When Sr3Pd3Ga8 (Immm) is calculated with r2SCAN meta-GGA, the reflectance at a wavelength of 450 nm is 56 %, the reflectance at a wavelength of 550 nm is 59 %, the reflectance at a wavelength of 633 nm is 58 % and the reflectance at a wavelength of 650 nm is 59 %. When C$_{12}$H$_{11}$ClN$_4$O (P-1, no. 2) is calculated with HSE06 hybrid DFT, the calculated bandgap energy is 3.60 eV. When Li$_3$MnO$_2$F$_2$ (Cmmm, no. 65) is calculated with r²SCAN+U, the net magnetic moment μ is 0.00 μ_B/atom. We ran HSE06 hybrid DFT on CrWF$_6$ (R-3, no. 148) and found that its calculated bandgap energy is 2.25 eV. We ran r2SCAN meta-GGA on Sc$_5$Au$_4$Sn (P4/mmm, no. 123) and found that its E$_f$ is -0.79 eV/atom. We ran r²SCAN+U on HfTaVO$_6$ (P4$_2$nm, no. 102) and found that its V spin moment magnitude (with SOC) is 1.55 μB. When BaCaFeF$_7$ (P2/c, no. 13) is calculated with r²SCAN+U, the separation between the lowest conduction band and the next one of the same spin is 0.00 eV, the hole effective mass is 16 mₑ, the DOS effective mass m*$_{DOS}$ (holes) is 13 mₑ, the valence-band effective DOS at 300 K is 1.1e+21 per cm³ and the energy offset ΔE to the next same-spin valence band is 0.00 eV. We ran r2SCAN meta-GGA on La3Mg2Pt3In (Amm2) and found that its Im ε$_{inter}$ at ħω = 3 eV is 8.9 and its Im ε$_{inter}$ at ħω = 5 eV is 7.9. We ran r²SCAN+rVV10 on Ba$_3$Sn$_4$Bi$_4$ (Immm, no. 71) and found that its Fermi-level density of states is 0.37 per eV per atom. We ran r²SCAN+rVV10 on Fr$_2$LiAlAs$_2$ (Ibam, no. 72) and found that its electron effective mass along c is 0.16 mₑ, its electron effective mass along a is 0.17 mₑ and its electron effective mass along b is 0.21 mₑ. When Ni$_2$Rh$_4$Sn$_2$B (I4/mmm, no. 139) is calculated with r2SCAN meta-GGA, the μ_Ni is 0.34 μB and the μ_Rh is 0.10 μB. When Cs$_3$Mo$_2$Cl$_9$ (P6$_3$/mmc, no. 194) is calculated with r²SCAN+U+rVV10, the Cs 5p PDOS per atom integrated over occupied states is 6.0, the barycentre of the filled part of the Cs 5p band referenced to the valence band edge E$_v$ is -6.55 eV, the Mo 4d PDOS per atom integrated over occupied states is 4.6, the barycentre of the filled part of the Mo 4d band referenced to the valence band edge E$_v$ is -2.58 eV, the Cl 3p PDOS per atom integrated over occupied states is 5.5 and the barycentre of the filled part of the Cl 3p band referenced to the valence band edge E$_v$ is -2.19 eV. When WPt$_6$Cu (P4/mmm, no. 123) is calculated with r2SCAN meta-GGA, the principal EFG component V$_{zz}$ at the W site is 2.97 ×10²¹ V/m², the quadrupole asymmetry parameter for tungsten is 0.00, the principal EFG component V$_{zz}$ at the Cu site is 2.57 ×10²¹ V/m², the quadrupole asymmetry parameter for copper is 0.00, the Cu quadrupolar coupling magnitude is 13.7 MHz and the highest Cu NQR frequency is 6.83 MHz. When Gd$_3$Ni$_6$Ga$_2$ (Im-3m, no. 229) is calculated with r2SCAN meta-GGA, the saturation magnetic polarisation J$_s$ is 1.49 T and the electron spin polarisation at ε$_F$ is 17 %. We ran HSE06 hybrid DFT on La$_2$CuRhO$_6$ (R-3, no. 148) and found that its largest sphere-integrated Cu moment magnitude is 0.98 μB, its largest sphere-integrated Rh moment magnitude is 0.19 μB and its largest sphere-integrated O moment magnitude is 0.14 μB. We ran r2SCAN meta-GGA on Ta$_2$RuAu (I4/mmm, no. 139) and found that its volume-normalised absorption cross-section of a small spherical particle in water over 400–700 nm is 12 μm²/μm³ and its volume-normalised absorption cross-section of a small spherical particle in water over 700–1350 nm is 4.6 μm²/μm³.